We ran DFT-r2SCAN on Y2PdGa (Amm2) and found that its absorption of a small sphere in water (400 to 700 nm) is 26 μm²/μm³ and its absorption of a small sphere in water (700 to 1350 nm) is 6.3 μm²/μm³.
When CaSnSb (Cmcm) is calculated with r²SCAN+rVV10, the electrons per atom (filled shells, Sn 5s) is 1.6, the band centre from the Fermi level (filled shells, Sn 5s) is -6.87 eV, the electrons per atom (filled shells, Sn 5p) is 2.8, the band centre from the Fermi level (filled shells, Sn 5p) is -2.46 eV, the electrons per atom (filled shells, Sb 5s) is 1.8 and the band centre from the Fermi level (filled shells, Sb 5s) is -9.26 eV.
We ran DFT-r2SCAN on SrPtRhO6 (P312) and found that its bulk over shear modulus is 2.52, its longitudinal sound speed is 4.97 km/s, its transverse sound speed is 2.53 km/s, its mean sound speed is 2.84 km/s, its Debye temperature is 351 K and its minimum lattice thermal conductivity is 0.96 W/(m K).
We ran DFT-r2SCAN on HfTiCoIr (F-43m) and found that its states at the Fermi level is 0.57 per eV per atom.
We ran DFT-r2SCAN on ZnMnS2 (P3m1) and found that its shear modulus is 25.0 GPa, its Young's modulus is 66.9 GPa, its Poisson ratio is 0.34, its density is 3.73 g/cm³, its hydrostatic bulk modulus is 68.0 GPa and its universal anisotropy index is 0.22.
We ran r²SCAN+rVV10 on CuPtTe4 (P2/m) and found that its formation energy is -0.22 eV/atom.
When MoRh4Pt3 (I4/mmm) is calculated with DFT-r2SCAN, the interband ε2 (0.5 eV) is 201, the interband ε2 (0.75 eV) is 136, the interband ε2 (1 eV) is 92, the interband ε2 (1.25 eV) is 77, the interband ε2 (1.5 eV) is 62 and the interband ε2 (2 eV) is 36.
We ran r²SCAN+rVV10 shifted to the HSE06 gap on C16H8Br2O4 (C2/c) and found that its onset of direct absorption at 1 per μm is 4.36 eV, its theoretical onset above band gap is 0.01 eV, its onset of direct absorption at 10 per μm is 4.69 eV, its direct absorption at 589 nm is 0.00 per μm and its efficiency of an ideal solar cell 0.5 μm thick by direct absorption is 0.0 %.
When YCrMoO6 (P-31c) is calculated with r²SCAN+U shifted to the HSE06 gap, the refractive index at long wavelengths is 2.26, the electronic permittivity is 5.12, the refractive index at 589 nm is 2.39, the birefringence at long wavelengths is 0.115, the birefringence at 589 nm is 0.131 and the Abbe number is 11.
When CoRu3Al4 (I4/mmm) is calculated with DFT-r2SCAN, the log moment slope with log volume is 11.7 and the hydrostatic bulk modulus is 193 GPa.
When Gd(CN2)Cl (P2_1/m) is calculated with DFT-r2SCAN, the theoretical least direct gap is 3.24 eV.
When Sc3Ir4Zn (R-3m) is calculated with DFT-r2SCAN, the width of hyperbolic range is 0.00 eV and the mean interband ε2 from 800 to 2500 nm is 26.
When GdCo2Si2 (I4/mmm) is calculated with DFT-r2SCAN, the permittivity at 633 nm (ε1) is -0.45 and the permittivity at 633 nm (ε2) is 14.
We ran DFT-r2SCAN on Sr2CaO3 (Fddd) and found that its shear modulus is 64.6 GPa, its Young's modulus is 159 GPa, its Poisson ratio is 0.23, its density is 4.55 g/cm³, its hydrostatic bulk modulus is 99.4 GPa and its universal anisotropy index is 0.02.
When LiPtBe4 (F-43m) is calculated with DFT-r2SCAN, the states at the Fermi level per eV per atom of its element (Pt 5d) is 0.23.
We ran DFT-r2SCAN on Pd3Cd2In (Cmmm) and found that its plasma frequency is 7.22 eV, its rms Fermi velocity is 10.0 ×10⁵ m/s, its resistivity times mean free path is 9.73 ×10⁻¹⁶ Ω m², its lowest plasma frequency is 7.11 eV, its highest plasma frequency is 7.30 eV and its resistivity times mean free path along best axis is 9.27 ×10⁻¹⁶ Ω m².